Calculated properties

Compound, Symmetry, System, Theory, Remark, Result
La2Rh3AuGa4, P-4m2, -, optB88-vdW, -, N(E) within ~0.4 eV of EF 0.747 states/eV per atom
Al₂Pt₃Zr, "P6₃/mmc, No. 194", "Ni_Al defect, 1/12 substitution", HSE06, -, N(E) within ~0.4 eV of EF 0.293 states/eV per atom
Hg₂NiO₆Te, "R3̄, No. 148", "neutral V_O defect, calculated in a cell of 40 atoms", r²SCAN, not the ground state, calculated largest energy gap near the Fermi level 0.531 eV; calculated energy gap between occupied and unoccupied states 0.531 eV
V7Sn, I4/mmm, -, MACE-MPA-0 (machine-learned potential), -, frequency of the lowest Γ-point optical mode (negative values denote imaginary frequencies) 134.5 cm-1